First-principles data

| Compound | Space group | System | Theory | Remark | Result |
|---|---|---|---|---|---|
| SiH3SiH2* on CoSi2(111) (Si-terminated) with 9.0 Cl per nm² pre-adsorbed | - | slab area 1.12 × 10⁻¹⁴ cm² per cell | RPBE//rev-vdW-DF2 | the same calculation in rev-vdW-DF2 missed its lab check on clean surfaces; the layer rearranges into a higher form than its reference, and a lower one may exist; an adsorbed state may be short-lived; may include a further rebuilding of the surface | formation energy relative to SiH4(g) and H2(g) 2.38 eV |
| 14.9 S/nm² adsorbed on the initially bare 4H-SiC (11-20) surface | - | removal of one surface atom as Si(g), periodic surface cell, 1.07 nm² in area | HSE06//r2SCAN+rVV10 | not checked against measurements; a rebuilt layer, which a real surface needn't reach; an upper bound | E_rem, lowest value among the sites found, any ligands sourced from the surface 5.72 eV |
| amorphous In-Ga-Zn-O (In:Ga:Zn = 2:1:2) | - | H atom (of a hydroxyl; nearest O at 0.999 and 1.57 Å; its O has In at 2.06 Å (which has 6 O), In at 2.12 Å (6 O)) at interstitial H (charge -1; as a hydroxyl; nearest metals Zn at 2.6 Å, In at 2.6 Å, In at 2.9 Å, In at 2.9 Å and In at 3.0 Å) | HSE06 on r2SCAN geometries | such values missed their lab check, which had only other elements; a learned potential made the glass; it may ionize in a larger cell; metals trap two of the electrons, and in HSE06 such forms are almost never as stable as charge +1 | ²H NMR quadrupolar coupling parameter C_Q 0.193 MHz; quadrupole asymmetry parameter η 0.07 |
| the reaction Hf(NH)F4* + H* → Hf(NH)F3* + HF* on Hf/N-terminated HfN(100) | - | - | r2SCAN+rVV10//rev-vdW-DF2 | the same calculation in rev-vdW-DF2 missed its lab check; freeing the products takes more than this barrier; only an estimate, as no saddle converged; a reactant or product has no intact minimum | Ea relative to separately adsorbed reactants 3.41 eV |
| a free-standing (101) film of 6 cation layers cut from tetragonal (P42/nmc) HfO2 | - | indexed on a 3.6 × 3.6 × 5.2 Å cell, with 2 H2O taken up on each face, doped with 1 Ti for Hf per 45 Å² cell, dopants in the middle layers | LDA on r2SCAN+rVV10 geometries | not checked against measurements; sensitive to the arrangement of H; its sign can depend on which middle layer the dopants took | vacuum-level offset relative to its undoped value (high-E_vac face minus low-E_vac face, labelled prior to doping) -0.32 eV |
| freestanding HfO2 membrane with (111) faces and 5 cation layers, derived from the cubic Fm-3m polymorph | - | 2 O replaced by NH on each surface per 44 Å² cell | r2SCAN+rVV10 | not checked against measurements; the film left that phase as it relaxed, and what it became depends on the search | cation Bader charge averaged over cation layer 1 on both sides (layer 1 = outermost) 2.62 e; cation Bader charge averaged over cation layer 2 on both sides (layer 1 = outermost) 2.68 e; cation Bader charge averaged over cation layer 3 on both sides (layer 1 = outermost) 2.68 e |
| Mo1 S2 | P63/mmc | 2H polytype, pure shear stress on the (10-10) plane in the [-12-10] direction | r2SCAN+rVV10 | past the first instability in r2SCAN+rVV10 | normal strain εn across the shear plane at γ = 17.5% 3.0 %; normal strain εn across the shear plane at γ = 21% 4.1 %; normal strain εn across the shear plane at γ = 24.5% 5.3 % |
| adlayer of EtCp on Al-terminated Ni2Al3(10-11) | - | slab area 1.93 × 10⁻¹⁴ cm² per cell | rev-vdW-DF2 | - | Φ at 4.1 adsorbates per nm² 4.18 eV; layer-averaged Bader charge of the adsorbates at a surface density of 4.1 nm⁻² -0.70 e |
| amorphous In-Ga-O with In:Ga = 1:5 | - | O atom (bonded to 1 In and 2 Ga at 1.84 to 2.14 Å), pristine, quenched model 8 | LAK on r2SCAN geometries | such values missed their lab check; a learned potential made the glass | ¹⁷O C_Q 5.04 MHz |
| Re2 cluster adsorbed on clean TiC(100) | - | lowest-lying isomer found, unreacted with the support | r2SCAN+rVV10 | this method missed its lab check | −E_form per atom of the adsorbed cluster, relative to isolated adatoms (positive = stable) 0.32 eV; energy cost of splitting off one atom as an isolated adatom 0.63 eV; energy per atom relative to the bulk metal 3.01 eV; average binding energy per atom of the supported cluster, free-atom reference (positive = bound) 4.95 eV |
| amorphous phase of TiSi2O6 | - | one CO2 molecule, at one cell's bottleneck, in a ring of 3 Ti, 5 Si and 8 O atoms, centred 2.22 Å from the nearest atom of the undisturbed glass, closest contact O to O 2.50 Å | transition-state theory on r2SCAN+rVV10 | not checked against measurements; a learned potential made the glass; bonds of the glass change; for the intact gas, which may also react with the glass; counted from a lower form of the glass; uncertain by an order of magnitude or more; a real film may be far more permeable | log10 permeability coefficient (mol m⁻¹ s⁻¹ Pa⁻¹) for that cell at 200 °C, dilute gas -28.1; log10 permeability coefficient (mol m⁻¹ s⁻¹ Pa⁻¹) for that cell at 400 °C, dilute gas -24.3; log10 permeability coefficient (mol m⁻¹ s⁻¹ Pa⁻¹) for that cell at 900 °C, dilute gas -20.5 |
| Al2 Sc1 | Fd-3m | substrate-free layer, 1.07 nm thick, parallel to the (100) plane, 11-layer slab, both surfaces Al-terminated, T = 300 K, transport along the lower-conductance in-plane <110> direction, atomic-sphere projection | DFT-r2SCAN | - | relative contribution of atomic layer 7 from the top (aluminum) to the ballistic conductance 2.4 %; relative contribution of atomic layer 8 from the top (scandium) to the ballistic conductance 13.3 %; relative contribution of atomic layer 9 from the top (aluminum) to the ballistic conductance 2.2 %; relative contribution of atomic layer 10 from the top (scandium) to the ballistic conductance 12.5 %; relative contribution of atomic layer 11 from the top (aluminum) to the ballistic conductance 3.7 % |